Calculated properties

Hf15Ti4C16As4 in P63mc; r²SCAN+rVV10; theoretical density 10.66 g/cm³; energy above the lowest-energy combination of other phases 89 meV atom⁻¹; cohesive energy Ec 7.55 eV per atom; DOS at the Fermi level 0.22 per eV per atom
Y2ScPt7P3 in I-4m2, (116) surface; r2SCAN; work function Φ 4.37 eV
Sc2BiO in #129; r²SCAN+rVV10; theoretical density 7.05 g/cm³; energy above the lowest-energy combination of other phases 41 meV atom⁻¹; cohesive energy Ec 5.51 eV per atom; DOS at the Fermi level 0.45 per eV per atom
CdAs2O6 in #162; r²SCAN+rVV10; conduction-band effective mass 0.29 m_0
Mg12Cd4Se15 in #217, neutral Cd vacancy, Cd-rich chemical potentials; r2SCAN; energy of formation 1.65 eV
TiTeO5 in P21/c, (010) surface; r²SCAN+rVV10; ionisation energy I at the semilocal level 8.60 eV; semilocal EA 6.11 eV
Mg3In2AlP3Se2S in #31; a search for surface states (r²SCAN+rVV10); surface band gap (semilocal DFT) 2.25 eV
FeB-type HfSi in #62, (210)-oriented surface; r2SCAN (remark: on (210), C next to Hf, H to Hf and Si); r2SCAN E_act for surface dissociation of CH4 (gas-phase initial state) 0.94 eV; kinetic barrier to dissociation of surface-bound CH4 with the r2SCAN meta-GGA 1.16 eV; TS energy for CH4 bond scission calculated with the r2SCAN meta-GGA 0.94 eV; r2SCAN dissociative adsorption energy of CH4 (adjacent fragments) 0.62 eV
ordered Ge0.5Si0.5Se2 in #82, As dopant on a Se site; the study of a defect (r²SCAN, against HSE06's band edges, with one trapped carrier's self-interaction removed); formation energy of the defect with the Fermi level at mid-gap, under growth conditions that favour it 0.96 eV
Sc2SiO5 in #14; r2SCAN; modulus of rigidity 71 GPa; tensile modulus 179 GPa
CuIn3P2Te2 in #115, (001)-oriented surface; r²SCAN+rVV10 (remark: may be polar); surface energy γ 1.03 J m⁻²
Bi3Sc2Al3O12 in #230; r2SCAN; magnetization M 0.00 Bohr magnetons per atom
CsNbB2O6 in Pmn21; r2SCAN; B0 57 GPa
CuHgBeAlTe4 in I-4; r²SCAN+rVV10; theoretical density 6.13 g/cm³; energy above the lowest-energy combination of other phases 6 meV atom⁻¹; cohesive energy Ec 3.15 eV per atom
VSeS in #74; PBEsol; magnetization M 0.06 Bohr magnetons per atom
K2Si2O5 in P21/c; r2SCAN; B0 42 GPa